{"compound": "wurtzite GaN with Ca on 8.33% of the cation sites and Zr on 8.33% of the cation sites", "system": "(0001) film at -2% biaxial strain, one quasi-random Ga40Ca4Zr4N48 cell, single domain", "method": "DFT (LDA)", "remark": "not checked against measurements", "elastic tensor component C11 [GPa]": 319, "elastic tensor component C12 [GPa]": 158, "elastic tensor component C13 [GPa]": 123, "elastic tensor component C33 [GPa]": 337, "elastic tensor component C44 [GPa]": 70}
{"compound": "BuSH adsorbed on bare monoclinic WO3(001)", "system": "coverage 0.92 × 10¹⁴ cm⁻², molecular state", "method": "ωB97M-V//r2SCAN+rVV10", "remark": "not checked against measurements", "adsorption energy, defined as E(adsorbate/surface) − E(surface) − E(free adsorbate) [eV]": -1.23}
{"compound": "amorphous InGaZnO₄", "system": "O atom (neighbours Ga at 1.85 Å (which has 4 O), Zn at 1.87 Å (3 O), In at 2.27 Å (6 O), In at 2.39 Å (6 O); 3.02 Å from the defect) at an O vacancy (charge 0; the missing O was bonded to 2 Ga and 1 Zn; nearest metals Ga at 1.6 Å, Ga at 1.6 Å, Zn at 2.0 Å, Zn at 3.8 Å and In at 3.8 Å), 1 eV line broadening, absolute energy scale set by the measured peak of ZnO", "method": "LAK with a full core hole on r2SCAN geometries", "remark": "not checked against measurements; a learned potential made the glass", "maximum cross-section σ_max of the 1st of 3 O K-edge absorption peaks [Mb]": 0.95, "O K-edge absorption cross section at the 2nd of 3 peaks [Mb]": 0.84, "O K-edge absorption cross section at the 3rd of 3 peaks [Mb]": 0.38}
{"compound": "hydroxylated (-111)-oriented monoclinic HfO₂ surface with 2.3 × 10¹⁴ terminal and 2.3 × 10¹⁴ bridging OH per cm²", "system": "band of the bend of OH bonded to Hf (mixed with the torsion of OH bonded to Hf; the lower in wavenumber of 2 such; one mode per cell) at the reacting site after the step Mo(CO)6 → Mo(CO)5* + CO, slab model with a cell area of 1.3 nm²", "method": "r2SCAN+rVV10", "remark": "such values missed their lab check in r2SCAN+rVV10; the product may have lower forms; less sure, as it couples to atoms that were held", "harmonic frequency [cm^-1]": 711, "harmonic frequency with H replaced by D [cm^-1]": 556}
{"compound": "amorphous multicomponent oxide with In, Ga and Zn cations in a mole ratio of 1:1:2", "system": "O vacancy holding one H (charge 0; as H on metal; the missing O was bonded to 2 Ga and 1 Zn; nearest metals Ga at 1.9 Å, Zn at 2.5 Å, Ga at 2.7 Å, Zn at 3.1 Å and Zn at 3.2 Å)", "method": "LAK on r2SCAN geometries", "remark": "not checked against measurements; a learned potential made the glass; this form is never the stable one in HSE06", "In, Ga and H hyperfine-induced ESR width (SD of the full spectrum about its centre) [mT]": 85.2, "standard deviation of the complete electron paramagnetic resonance line shape from hyperfine coupling to all indium, gallium and hydrogen nuclei but the single largest contributor [mT]": 4.1, "fractional spin participation ratio in a supercell of approximately 160 atoms": 0.032}
{"compound": "bare NiAl(110)", "system": "surface Al atom (bonded to 6 Ni and 2 Al, and to N of the adsorbate; 0.2 Å above the adsorbate-free surface's top heavy atom) beside intact adsorbed MeNH2, coverage 1.08 per nm²", "method": "r2SCAN ΔSCF on r2SCAN+rVV10 geometries", "remark": "its lab check passed, but had no case like this", "XPS chemical shift of Al 2p3/2 from the substrate component [eV]": 0.31, "Al 2p3/2 CLS in the initial-state approximation, relative to the substrate peak [eV]": 0.40, "Al 2p3/2 final-state shift vs. the substrate line [eV]": -0.09}
{"compound": "an isolated pair of neutral V and Zr atoms", "system": "lowest electronic state found, relative to the separate atoms", "method": "scalar-relativistic ωB97M-V", "remark": "not checked against measurements", "E_int at R = 1.2 Å [eV]": 38.77, "E_int at R = 1.3 Å [eV]": 22.37, "E_int at R = 1.4 Å [eV]": 12.20, "E_int at R = 1.5 Å [eV]": 6.105, "E_int at R = 1.6 Å [eV]": 2.321, "E_int at R = 1.8 Å [eV]": -0.700}
{"compound": "clean Ru(0001) surface", "system": "reaction Hf(NMe2)4 → C8H23HfN4* + H* (by C-H scission; Hf(NMe2)4 = tetrakis(dimethylamido)hafnium) at a full inhibitor layer of butanoic acid (bound by nPrCOOH → C4H7O2* + ½ H2; 6.3 per nm²), surface cell area 1.57 nm², p = 10 Pa", "method": "transition-state theory on optB88-vdW//r2SCAN+rVV10", "remark": "not checked against measurements; from a constrained structure, not a true saddle; the final products' energy is unknown; the inhibitors move aside, over an unknown barrier; with estimated vibrations", "lg(r_net / s⁻¹) per site, competing pathways excluded, T = 150 °C": -87.5, "lg(r_net / s⁻¹) per site, competing pathways excluded, T = 250 °C": -72.0, "lg(r_net / s⁻¹) per site, competing pathways excluded, T = 350 °C": -61.5}
{"compound": "H₂O on the (0001) face of β-Si₃N₄ carrying 6.0 Si–H and 6.0 NH per square nanometre", "system": "coverage 0.67 × 10¹⁴ cm⁻², molecular state", "method": "rev-vdW-DF2//r2SCAN+rVV10", "remark": "not checked against measurements", "adsorption energy, defined as E(adsorbate/surface) − E(surface) − E(free adsorbate) [eV]": -0.36}
{"compound": "zinc-blende GaSb", "space_group": "F-43m", "system": "As on Sb's site, with the pure elements as reservoirs", "method": "r2SCAN+rVV10 with HSE06 band edges", "remark": "an unsure finite-size correction; not checked against measurements", "formation energy ΔEf with the Fermi level at the center of the bandgap [eV]": -0.27, "preferred defect charge q with the electron chemical potential at mid-gap [e]": 0.00}
{"compound": "an isolated pair of neutral H and In atoms", "system": "lowest electronic state found, relative to the separate atoms", "method": "scalar-relativistic ωB97M-V", "remark": "not checked against measurements", "E_int at R = 0.05 Å [eV]": 9180.9, "E_int at R = 0.07 Å [eV]": 5733.2, "E_int at R = 0.1 Å [eV]": 3332.9, "E_int at R = 0.125 Å [eV]": 2302.8, "E_int at R = 0.15 Å [eV]": 1675.1, "E_int at R = 0.2 Å [eV]": 993.4}
{"compound": "dehydrated a-SiO₂ (strained, exposed Si sites, 1.4 free OH nm⁻²)", "system": "reacted EtCOOH (split into C3H5O2 (on Si) and H (on O)), surface concentration Γ = 0.69 nm⁻²", "method": "r2SCAN on r2SCAN+rVV10 geometries", "remark": "one small patch, and a learned potential made the glass; the surface is metastable, as it has a lower form; other products may be lower", "vacuum-level shift upon adsorption (vs. the adsorbate-free surface) [eV]": -0.55}
{"compound": "amorphous InZnO_x (In/Zn = 1/2)", "system": "Zn atom (bonded to 4 O; 4.00 Å from the defect) at interstitial H (charge -1; as H on metal; nearest metals In at 1.9 Å, In at 1.9 Å, In at 3.1 Å, Zn at 3.1 Å and Zn at 3.2 Å)", "method": "DFT-r2SCAN", "remark": "not checked against measurements; a learned potential made the glass; usually not the lowest form at this charge; without the cell's charged background, about 0.2 eV higher per unit of positive charge; with the core hole its sign may differ", "initial-state chemical shift of the Zn 1s binding energy from its mean in the defect-free film [eV]": 0.30, "initial-state Zn 1s core-level binding energy shift relative to the same atom in the defect-free structure [eV]": 0.12}
{"compound": "AlN", "system": "C(N) center, charge-neutral, 1 unpaired spin", "method": "DFT-PBEsol", "remark": "from a small supercell, whose images affect the defect strongly", "dNN(C–Al) [Å]": 1.92, "distance from C to each of its 2nd to 3rd closest Al neighbors [Å]": 1.93, "distance between C and its 4th closest Al neighbour [Å]": 2.01}
{"compound": "Ta", "space_group": "Im-3m", "system": "jump of one solute Pd atom into a neighboring Ta vacancy, 2.86 Å jump with fractional vector 0.5, 0.5, 0.5", "method": "RPBE", "remark": "not checked against measurements", "migration energy Em [eV]": 0.98}
{"compound": "Hf(NEtMe)4 adsorbed on bare monoclinic ZrO2(-111)", "system": "coverage 0.75 × 10¹⁴ cm⁻², molecular state", "method": "r2SCAN+rVV10", "shortest C_ads–Zr_surf bond distance [Å]": 2.91, "shortest N_ads–Zr_surf bond distance [Å]": 2.32, "shortest Hf_ads–O_surf bond distance [Å]": 2.15, "shortest H_ads–Zr_surf bond distance [Å]": 2.28, "largest change in d(Hf–N) from the free to the adsorbed molecule [Å]": 0.260, "largest change in d(C–N) from the free to the adsorbed molecule [Å]": 0.026}